interstitial H near the interface of nitrided SiO2 on 4H-SiC(11-20), 3.8 Å into the 4H-SiC from interface 2, bonded to 1 C + 1 Si at charge +1, bonded to 3 Si at charge -1; DFT-HSE06 (remark: one site in one model; a metastable level; this method missed its lab check; includes rebonding); optical charge-transition level from charge 0 to +1, relative to the 4H-SiC VBM -0.25 eV; E_rel (q: 0 → +1, after the vertical transition) 2.70 eV; ΔQ = (Σ mi ΔR_i²)^½ between charge states +1 and 0 2.2 amu^½ Å
gaseous isopropoxodimethylgallium (GaMe2(OiPr)), C atom (bonded to 3 H and C; one of 2 alike), molecule in vacuo; RPBE ΔSCF on r2SCAN+rVV10 geometries (remark: its lab check passed, but lacked some of these elements); C 1s core ionization energy (vacuum-level reference, calibrated using one measured peak) 290.07 eV; C 1s binding energy shift relative to C bonded to 4 H in gas-phase CH4 -0.77 eV
α-cristobalite SiO2(101) with 2.4 OSiMe3 and 2.4 OH per nm², C atom (bonded to 2 H, C and Al; C-C 1.53 Å, C-Al 1.97 Å; one of 2 alike) of intact adsorbed AlEt3, coverage 0.61 per nm²; r2SCAN+rVV10 (remark: one of several forms of this termination); bonded C–H distance 1.10 Å; Δz above the uppermost heavy atom of the adsorbate-free surface -0.6 Å
an isolated pair of neutral Ca and Tl atoms, lowest electronic state found, relative to the separate atoms; scalar-relativistic ωB97M-V (remark: not checked against measurements; lacks spin-orbit coupling, which matters here); interaction potential at an internuclear distance of 1 Å 183.0 eV; interaction potential at an internuclear distance of 1.1 Å 122.6 eV; interaction potential at an internuclear distance of 1.2 Å 83.70 eV; interaction potential at an internuclear distance of 1.3 Å 57.97 eV; interaction potential at an internuclear distance of 1.4 Å 40.61 eV; interaction potential at an internuclear distance of 1.5 Å 28.69 eV
scandium gold silicide ScAuSi (space group No. 187), r2SCAN-optimized geometry; LAK; vF (Fermi-surface average) 5.04 ×10⁵ m/s
diamond cubic elemental silicon, interstitial Tc, 0 charge state, electron spin 1/2, approximately tetragonal (D2d) center; r2SCAN on HSE06 geometries (remark: sensitive to the k-mesh); integrated spin density summed over all Si sites 0.57 electrons; integrated spin density summed over all Tc sites 0.43 electrons
one N atom replacing one O atom in amorphous In-Ga oxide (In:Ga atomic ratio 1:5), charge -1, as a nitride ion, with N bonded to Ga at 1.80 Å, Ga at 1.82 Å, Ga at 1.85 Å; DFT-r2SCAN (remark: a learned potential made the glass); highest local vibrational mode frequency of the defect (harmonic, frozen host) 843 cm⁻¹; net charge on that N (Bader partitioning) -1.63 e
hydroxyl-covered monoclinic ZrO2(-111) with a bridging OH density of 4.5 × 10¹⁴ cm⁻², O atom (bonded to H and C; donating an H bond to O) of intact adsorbed acetic acid, coverage = 0.75/nm2; HSE06 ΔSCF on r2SCAN+rVV10 geometries (remark: its lab check passed, but had no case like this; at best metastable, as a reacted form is lower; a bond of the surface opens); O 1s XPS binding energy referred to the vacuum level of the surface before adsorption and calibrated to a single measured peak 537.61 eV; O 1s chemical shift referenced to the substrate's own O 1s line 2.97 eV
Sb on W's site in amorphous WN, mean over sites; DFT-r2SCAN (remark: not checked against measurements; a learned potential made the glass; only 2 sites gave a value; sites were chosen for an easy hop of the host's atom); vacancy exchange barrier with a neighboring W vacancy 0.61 eV
GaN(0001) surface terminated by OH on three quarters of the top Ga and by H2O on the remaining quarter, reaction OH* + BuSH → SBu* + H2O (BuSH = butanethiol), 1.05 nm² of surface per supercell; r2SCAN+rVV10 (remark: not checked against measurements; other bonds change too; the polar slab has an unscreened field; the slab has a lower form); reaction energy to the adsorbed products, relative to the separated reactants -0.63 eV; reaction energy to the fully separated products, referenced to the separated reactants -0.07 eV; reaction energy for desorption of the gaseous product 0.56 eV
aqueous cleavage of the Si-C bond of Si(OH)3-CH2SiH3 (a cluster model of SiC or SiCO) by water (helped by ethylenediamine), 3 additional explicit waters, etchant concentration 1 mol/L, associative mechanism, alternative to the lowest-energy path located; LC-ωPBE-D3(BJ)/SMD//B3LYP-D4 (remark: this method missed its lab check); ΔG‡ at 25 °C (maximum rise in G from the reactants or any prior minimum) 140.4 kJ/mol
a shorted capacitor of wurtzite Al0.75Y0.25N (0001) between Ta-ended TaN(111) electrodes, 8 cation planes thick, ordered alloy with zigzag chains of the rarer cation, rock-salt TaN strained to fit the film, abrupt single-domain model; r2SCAN+rVV10 (remark: not checked against measurements); average out-of-plane polar cation–anion displacement in the bulk 0.57 Å
S in place of one Co atom 3.0 Å below the Co/Si-terminated CoSi(100) surface, S relaxes off the site; r2SCAN+rVV10 on rescaled rev-vdW-DF2 geometries (remark: the same calculation in rev-vdW-DF2 missed its lab check on pure metals; the slab may have a lower magnetic state); ΔE_seg (this site minus the equivalent site at 4.3 Å depth) -1.00 eV
gaseous MnI; ωB97M(2)//PBE0-D3(BJ); energy of the broken-symmetry quintet relative to the septet 52.8 kJ/mol
SnF4 bulk phase (space group I4/mmm), etch reaction SnF4(s) + H2(g) → SnHF3(g) + HF(g); HSE06-D3(BJ)//r2SCAN+rVV10 (remark: only r2SCAN+rVV10 has a lab check's verdict); energy change of the overall reaction per etched atom 1.68 eV
B substituting for one W atom at a depth of 4.4 Å in W(110), B shifts off the site during geometry optimization; BEEF-vdW on rescaled rev-vdW-DF2 geometries (remark: the same calculation in rev-vdW-DF2 missed its lab check on pure metals); reaction energy of B-for-W substitution by BH3 gas, with 3/2 H2(g) and solid W as by-products 1.77 eV